DFT results

Within SevenNet-l3i5 (machine-learned potential), Pb$_2$RuLi (Fm-3m) is found to have a Voigt–Reuss–Hill shear modulus of 7.61 GPa, a Young's modulus (Voigt–Reuss–Hill average) of 22.20 GPa, an elastic stiffness c11 of 97.62 GPa, an elastic stiffness c12 of 84.25 GPa, an elastic stiffness c44 of 8.30 GPa and a Poisson's ratio (Voigt–Reuss–Hill average) of 0.458. Al$_7$CuNb$_2$Ta (Cm) was studied in DFT-PBEsol (remark: doubtful: the average over energy may be far from the value at the Fermi level itself, and can even change the other way), where its D(E) averaged from about 0.4 eV below to about 0.4 eV above E$_F$ equals 0.402 states/eV per atom. Within HSE06@PBE, Pb$_2$BiNaO$_6$ (P4mm) is found to have a calculated minimum direct band gap of 2.086 eV. Within DFT-PBEsol, ordered InTe$_{0.6}$S$_{0.4}$ (I4/mmm) is found to have an atomic volume of 26.6 Å^3/atom. Within DFT-PBEsol, Ga$_2$InScO$_6$ (R3) is found to have an a-axis lattice constant of 5.186 Å, a lattice parameter c of 14.01 Å, a mass per unit volume of 6.036 g cm⁻³, a ⟨d$_{NN}$⟩ of 1.976 Å, a shortest Sc nearest-neighbour distance of 2.043 Å and a maximum distance from Sc to its first-shell neighbors of 2.189 Å. Within DFT-PBEsol, Be$_3$Hg$_2$S$_4$Se (R3m) is found to have an atomic volume of 18.7 Å^3/atom. Within MACE-MPA-0 (machine-learned potential), NbHfO4 (C2/m) is found to have a lowest zone-centre optic mode frequency (negative when imaginary) of -84.87 1/cm. Within MACE-MPA-0 (machine-learned potential), CoMnO$_2$ (I4$_1$/amd) is found to have a lowest zone-centre optic mode frequency (negative when imaginary) of 123.5 1/cm. Within EAM (force field), AlCu$_2$Co (P4mm) (remark: doubtful: it relaxed to a cell whose proportions differ from the given one's by over 8%) is found to have a Voigt–Reuss–Hill shear modulus of 31.36 GPa, a Young's modulus (Voigt–Reuss–Hill average) of 85.60 GPa, an elastic stiffness c11 of 116.4 GPa, an elastic stiffness c12 of 101.2 GPa, an elastic stiffness c13 of 101.1 GPa and an elastic stiffness c33 of 111.8 GPa. NbFePb$_2$O$_6$ (P4/mmm) (biaxial ε$_∥$ = -0.75%, (100) plane) was studied in DFT-PBEsol, where its D(E) averaged from about 0.2 eV below to about 0.2 eV above E$_F$ equals 0.327 states/eV per atom, its degree of spin polarisation around E$_F$ equals -49.20 %, its largest local spin magnetic moment μ$_{spin}$ equals 2.859 Bohr magnetons, its total energy per atom referenced to zero strain equals 1.441 meV per atom and its mean in-plane normal stress in the tension-positive convention equals -2.314 GPa. Experiment gives unstrained PbFe0.5Nb0.5O3 (alloy, rhombohedral perovskite, R3) an ordered moment of 0.8 μB (polycrystal, for Fe, 77 K, neutron diffraction). ordered TiSi$_{0.5}$Ge$_{0.5}$O$_4$ (Imm2) (same cell size and shape as Sn$_2$SiGeO$_8$) was studied in LAK, where its electron band mass equals 1.39 m0. LiScO2 (P41212) (on the lattice of LiAlO2) was studied in DFT-PBEsol, where its ⟨d$_{NN}$⟩ equals 1.814 Å and its average nearest-neighbor distance at the 4-coordinate Sc site equals 1.927 Å. Within PET-OMat-S (machine-learned potential), HfZr2TiO8 (C222) (remark: without LO-TO splitting) is found to have a highest phonon wavenumber at q = 0 (without LO–TO splitting) of 791 1/cm. Within r²SCAN0+SOC, ordered ZnSe$_{0.5}$Te$_{0.5}$ (R3m) is found to have a calculated minimum direct band gap of 2.075 eV. When ZnSe0.5Te0.5 (alloy, F-43m) is measured, the band gap is 2.3 eV. Within SCAN, TaAlC$_2$ (P3m1) is found to have a D(E) averaged from about 0.4 eV below to about 0.4 eV above E$_F$ of 0.085 states/eV per atom. Mo2Ni9Ga3 (P-3m1) was studied in DFT-PBE, where its net magnetic moment μ equals 0.00 μB per atom.